manganese dibromide (MnBr2) (space group C2/m), +1.6% biaxial strain parallel to (001) / HSEsol / max. atomic spin moment ms: 4.554 Bohr magnetons [experiment: unstrained MnBr2 (trigonal, P-3m1): ordered moment 5 μB (for Mn, 1.35 K)]
Sc2H3P3O9 (space group P6_3/m), +1.2% biaxial strain parallel to (0001) / DFT (PBE) (remark: without LO-TO splitting) / highest Γ-point phonon frequency: 2421 cm-1
In2Ga2SeTe3 (space group Fmm2), 1.5 GPa / DFT (PBE) / volume: 28 Å³/atom
CrMoO6, freestanding sheet / DFT-LDA (remark: doubtful) / ionization potential (IP): 8.8 eV